Computed values

When MoF₅_ads + BH₂_ads → MoF₄_ads + BH₂F_ads over Mo(110) is calculated with harmonic transition-state theory on optB88-vdW//rev-vdW-DF2 (remark: the same calculation in rev-vdW-DF2 missed its lab check on barriers; the saddle is only one stage's, and another may be higher; DFT didn't follow the whole path), the log10 of the forward rate constant in s⁻¹ (200 °C, per site at unit coverages) is 4.2, the log10 of the forward rate constant in s⁻¹ (300 °C, per site at unit coverages) is 5.7, the log10 of the forward rate constant in s⁻¹ (400 °C, per site at unit coverages) is 6.7 and the log10 of the backward rate constant in s⁻¹ (300 °C, per site at unit coverages) is 3.3.

When the reaction Al(acac)(CH3)* → Al(acac)* + CH3* on Rh(111) (acac: acetylacetonate) is calculated with harmonic transition-state theory on RPBE//rev-vdW-DF2, the log10 of the forward rate constant in s⁻¹ (200 °C) is 5.2, the log10 of the forward rate constant in s⁻¹ (300 °C) is 6.4, the log10 of the forward rate constant in s⁻¹ (400 °C) is 7.3 and the log10 of the backward rate constant in s⁻¹ (300 °C, per site at unit coverages) is 1.8.

When the reaction Ru(dmbd)(CO)3* → Ru(dmbd)(CO)2* + CO* on Ru(0001) precovered with 1.3 dmbd per nm² (1.59 nm² cell, dmbd: 2,3-dimethylbutadiene) is calculated with harmonic transition-state theory on optB88-vdW//rev-vdW-DF2 (remark: the same calculation in rev-vdW-DF2 missed its lab check on clean surfaces' barriers; a ligand is bound by another atom than usual; may be too fast, as any rise to the separated fragments isn't counted), the log10 of the forward rate constant in s⁻¹ (200 °C) is 12.9, the log10 of the forward rate constant in s⁻¹ (300 °C) is 13.0 and the log10 of the forward rate constant in s⁻¹ (400 °C) is 13.1.

When the reaction of adsorbed acac with adsorbed O to give adsorbed CH₃C(O)CC(CH₃)O and OH on Ir(211) (acac: acetylacetonate) is calculated with harmonic transition-state theory on r2SCAN+rVV10//rev-vdW-DF2 (remark: the same calculation in rev-vdW-DF2 missed its lab check on barriers; a much lower path may exist), the log10 of the forward rate constant in s⁻¹ (200 °C, per site at unit coverages) is -7.7, the log10 of the forward rate constant in s⁻¹ (300 °C, per site at unit coverages) is -4.1, the log10 of the forward rate constant in s⁻¹ (400 °C, per site at unit coverages) is -1.6 and the log10 of the backward rate constant in s⁻¹ (300 °C, per site at unit coverages) is -5.3.